Simulation summary

Q: What does r²SCAN give for a CuAuSeS₃(001) slab [P2₁/m] (S-terminated, with Cu beneath)?
A: The outer atoms move out from slab middle (S) is 0.05 Å.

Q: What does r²SCAN+rVV10 give for the (010) surface of InAlS3 [Cmc21] (ending in S over S and Al)?
A: The outer atoms move out from slab middle (S) is -0.01 Å.

Task: estimate the r²SCAN result for the (001) surface of Ba₅Nb₂O₉(O₂) [C2/c] (terminated by half a layer of O, with Ba beneath).
Answer: outer atoms move out from slab middle (O) -0.14 Å

Q: What does r²SCAN give for the (01-12) surface of Ca4GeSi [R-3m] (ending in 2 Ca over GeSi)?
A: The outer atoms move out from slab middle (Ca) is -0.03 Å.

Task: estimate the r²SCAN result for a RuPS(001) slab [P2₁/c] (P-terminated, with S beneath).
Answer: outer atoms move out from slab middle (P) -0.33 Å

Task: estimate the r²SCAN+rVV10 result for a K₂SmP₂S₇(20-1) slab [C2] (S-terminated, with SmS₃ beneath).
Answer: outer atoms move out from slab middle (S) 0.11 Å

Task: estimate the r²SCAN result for a NaSr₃NbO₆(01-12) slab [R-3c] (terminated by half a layer of NaSr, with O beneath).
Answer: outer atoms move out from slab middle (Na) 0.02 Å and outer atoms move out from slab middle (Sr) -0.32 Å

Task: estimate the r²SCAN result for the (0001) surface of Sc4Pt3Zn [R-3m] (ending in half a plane of Zn over Sc).
Answer: outer atoms move out from slab middle (Zn) -0.23 Å

Q: What does r²SCAN give for a K₂NaCo(CN)₆(001) slab [P2₁/c] (N-terminated, with K and C beneath)?
A: The outer atoms move out from slab middle (N) is 0.00 Å.

Task: estimate the r²SCAN result for an Y₄AlN₃(10-10) slab [P6₃/mmc] (Y₂AlN₂-terminated, with Y₄N₂ beneath).
Answer: outer atoms move out from slab middle (Y) -0.16 Å, outer atoms move out from slab middle (Al) -1.84 Å and outer atoms move out from slab middle (N) -0.48 Å

Q: What does r²SCAN give for the (103) surface of DyNi2P2 [I4/mmm] (ending in Ni over P)?
A: The outer atoms move out from slab middle (Ni) is -0.36 Å.

Task: estimate the r²SCAN+rVV10 result for a Pr₄N₂Te₃(101) slab [Pnma] (terminated by 2 Te, with Te beneath).
Answer: outer atoms move out from slab middle (Te) -0.21 Å